Simulation summary

Cd(0001)/BaWO4(001) (scheelite type) by r²SCAN+rVV10 -> interfacial distance 2.79 angstrom
F-43m ZnS(110) on C2/c Nb2O5(100) by r²SCAN+rVV10 with HSE06 band edges -> valence band offset ΔE_v (positive if lower in Nb2O5) 2.21 eV, conduction band offset ΔE_c (positive if lower in Nb2O5) 1.51 eV
PdBi2/AlN(0001) Schottky contact by r²SCAN with HSE06 band edges (remark: this method failed its lab check) -> barrier height Φ_Bn 2.35 eV, barrier height Φ_Bp 3.26 eV
P63/mmc Zr(0001) on P-3m1 Ba5Nb4O15(0001) by r²SCAN+rVV10 (remark: this method failed a lab check: work of separation) -> W_sep 2.36 J m⁻²
GaAs0.8125P0.1875/Al0.25Ga0.75As0.5625P0.4375 on Al0.1875Ga0.8125As(001) by HSE06 with spin–orbit coupling -> conduction band offset ΔE_c (positive if lower in GaAs0.8125P0.1875) 0.142 eV, valence band offset ΔE_v (positive if lower in Al0.25Ga0.75As0.5625P0.4375) 0.221 eV, calculated energy gap of GaAs0.8125P0.1875 1.451 eV, calculated energy gap of Al0.25Ga0.75As0.5625P0.4375 1.814 eV
Ba3Ga gate electrode on a-HfO2 by DFT (r2SCAN) (remark: a learned potential made the glass) -> work function Φ of the detached electrode 2.336 eV
Ba(110)/Ti-terminated Ti2AlC(0001) (211 MAX type) by r²SCAN+rVV10 -> W_sep 1.85 J m⁻², work of adhesion (lesser of the work of separation and twice the metal surface energy) 0.80 J m⁻², equilibrium contact angle 0 °, interfacial distance 3.06 angstrom
Pmn21 Cu2CdSiS4(110) on Pmc21 AlGaN2(010) [wurtzite (10-10)] by r²SCAN+rVV10 with HSE06 band edges -> valence band offset ΔE_v (positive if lower in AlGaN2) 1.57 eV, conduction band offset ΔE_c (positive if lower in AlGaN2) -0.46 eV
BaSrTi2O6(110) (I4mm) [perovskite (100)]/Cu2HgGeS4(001) (I-42m) stack by r²SCAN+rVV10 -> W_sep 0.87 J m⁻², shortest interatomic distance across the interface 1.93 angstrom, dipole potential step across the interface 0.31 eV
GaAs/Al0.5625Ga0.4375P0.5625Sb0.4375 on GaAs(001) by HSE06 with spin–orbit coupling -> conduction band offset ΔE_c (positive if lower in GaAs) 0.159 eV, valence band offset ΔE_v (positive if lower in Al0.5625Ga0.4375P0.5625Sb0.4375) -0.094 eV, calculated energy gap of GaAs 1.304 eV, calculated energy gap of Al0.5625Ga0.4375P0.5625Sb0.4375 1.369 eV
I-42d ZnSnAs2(110) on I-42d ZnGeAs2(110) by r²SCAN+rVV10 with HSE06 band edges (remark: not checked against measurements) -> valence band offset ΔE_v (positive if lower in ZnGeAs2) 0.01 eV, conduction band offset ΔE_c (positive if lower in ZnGeAs2) -0.37 eV
NbRu(110) (P4/mmm)/SrAl4O7(001) (C2/c) by r²SCAN+rVV10 with HSE06 band edges (remark: this method failed a lab check: a barrier's change between two metals on one substrate) -> barrier height Φ_Bn 1.55 eV, barrier height Φ_Bp 4.04 eV
2L-ThTe2 by r²SCAN+rVV10 (remark: this method failed a lab check: work of separation) -> work of separation W_sep 0.229 J m⁻²
WSi2(110) (I4/mmm)/K2PdCl6(111) (Fm-3m) stack by r²SCAN+rVV10 (remark: this method failed a lab check: work of separation) -> W_sep 1.28 J m⁻²
Ga substituting for Ge or Si at the CoSi2(001)/Si0.5Ge0.5(001) interface, 1.62×10¹⁴/cm² by DFT (r2SCAN) (remark: another sort of site lies lower; an idealized interface; this method failed its lab check) -> ΔSBH for electrons (doped − undoped) 0.11 eV
Ti3Ta gate electrode on a-HfO2 by DFT (r2SCAN) (remark: a learned potential made the glass; this method failed a lab check: effective work function on HfO₂) -> effective work function 3.555 eV
Hf/ZnSe(110) Schottky contact by DFT (r2SCAN) -> interfacial energy -0.24 J m⁻²
GeAsSe(001) (Pnna)/Li2ZrF6(20-21) (P-31m) stack by r²SCAN+rVV10 -> W_sep 0.13 J m⁻², shortest interatomic distance across the interface 2.86 angstrom, dipole potential step across the interface 0.09 eV
As(0001)/1L-α-In2Se3 (octahedral In down) contact by r²SCAN+rVV10 with HSE06 band edges (remark: this method failed a lab check: a barrier's change between two contacts, against spectra) -> barrier height Φ_Bn -0.235 eV, barrier height Φ_Bp 1.773 eV
ZnGeAs2(110) (I-42d)/AlP(110) (F-43m) interface by r²SCAN+rVV10 with HSE06 band edges (remark: not checked against measurements) -> valence band offset ΔE_v (positive if lower in AlP) 1.25 eV, conduction band offset ΔE_c (positive if lower in AlP) 0.01 eV
Ti(0001)/ThO2(110) (fluorite type) by r²SCAN+rVV10 with HSE06 band edges -> barrier height Φ_Bn 1.33 eV
Si(110) (Fd-3m)/SiC2N4(110) (Pn-3m) stack by r²SCAN+rVV10 -> W_sep 0.88 J m⁻², shortest interatomic distance across the interface 1.85 angstrom, dipole potential step across the interface 0.61 eV
ZrNBr on ZrSe3 by r²SCAN+rVV10 with HSE06 band edges (remark: this method failed a lab check: barrier for holes) -> valence band offset ΔE_v (positive if lower in ZrNBr) 1.213 eV
P213 CoSi(111) on Pm-3m ScPt(111) by r²SCAN+rVV10 -> W_sep 3.35 J m⁻², shortest interatomic distance across the interface 2.39 angstrom, contact potential difference 0.78 eV
RbCl(100) (Fm-3m)/RbO(011) (Immm) interface by r²SCAN+rVV10 with HSE06 band edges -> valence band offset ΔE_v (positive if lower in RbO) -3.76 eV, conduction band offset ΔE_c (positive if lower in RbO) -0.96 eV
PrAlO3(11-20) (R-3c)/SrBi2O4(100) (C2/m) stack by r²SCAN+rVV10 -> W_sep 0.45 J m⁻², shortest interatomic distance across the interface 2.54 angstrom, dipole potential step across the interface 1.02 eV
Im-3m K(110) on Pnma YF3(010) by r²SCAN+rVV10 (remark: this method failed a lab check: work of separation) -> W_sep 0.24 J m⁻²
AuPb2/AlGaSb2(001) Schottky contact by DFT (r2SCAN) -> interfacial energy 0.33 J m⁻²
Ag(111)/CoSi2(110) (fluorite type) by r²SCAN+rVV10 -> W_sep 2.35 J m⁻², work of adhesion (lesser of the work of separation and twice the metal surface energy) 2.35 J m⁻², equilibrium contact angle 26 °, interfacial distance 2.21 angstrom
C substituting for Si at the Ti5Si3(0001)/Si(111) interface, 1.95×10¹⁴/cm² by hybrid DFT (HSE06) (remark: another sort of site lies lower; a lone dopant may differ; an idealized interface; the same calculation in r2SCAN failed its lab check) -> ΔSBH for electrons (doped − undoped) -0.10 eV
largely disordered La3Mg gate electrode on a-ZrO2 by DFT (r2SCAN) (remark: a learned potential made the glass; this method failed its lab check) -> effective work function 3.378 eV
CuZn(110) on AlPO4(10−12) (berlinite structure) by r²SCAN+rVV10 -> interfacial distance 2.20 angstrom